Computed values

r²SCAN+rVV10 predicts that Sc4MgYSe8 (R3m, no. 160) has an Y-site V_zz of -0.69 ×10²¹ V/m², an EFG asymmetry (Y) of 0.00, a Mg-site V_zz of -0.22 ×10²¹ V/m², an EFG asymmetry (Mg) of 0.00, a magnitude of e²qQ/h at the Mg site of 1.06 MHz and a highest pure quadrupole resonance frequency of magnesium of 0.318 MHz.

r2SCAN meta-GGA predicts that Zn9Co4Y11 (Cmmm, no. 65) has a Co-site V_zz of -2.88 ×10²¹ V/m², an EFG asymmetry (Co) of 0.75, a magnitude of e²qQ/h at the Co site of 29.3 MHz and a highest pure quadrupole resonance frequency of cobalt of 5.90 MHz.

r²SCAN+rVV10 predicts that BiOAt (P4/nmm, no. 129) has a Bi-site V_zz of -9.27 ×10²¹ V/m², an EFG asymmetry (Bi) of 0.00, a magnitude of e²qQ/h at the Bi site of 94.6 MHz, a highest pure quadrupole resonance frequency of bismuth of 15.8 MHz, an O-site V_zz of -1.49 ×10²¹ V/m² and an EFG asymmetry (O) of 0.00.

r2SCAN meta-GGA predicts that PbAgNd (P63mc, no. 186) has an Ag-site V_zz of 2.32 ×10²¹ V/m², an EFG asymmetry (Ag) of 0.00, a Pb-site V_zz of 13.3 ×10²¹ V/m² and an EFG asymmetry (Pb) of 0.00.